DFT results

Calculations on the ligand transfer F* + B(OCH3)3 → OCH3* + BF(OCH3)2, which hands OCH3 to a top Hf atom (originally bonded to 5 F and 3 O) on surface-fluorinated monoclinic HfO2(-111) (F coverage: 18.3 atoms/nm²) (A = 1.31 nm² per surface cell) with r2SCAN+rVV10 (remark: other bonds change too; the product has a lower form; the starting site has a lower form; the surface is metastable, as it has a lower form) yield a length of the O–Hf bond formed in the reaction, in the product geometry of 1.88 Å.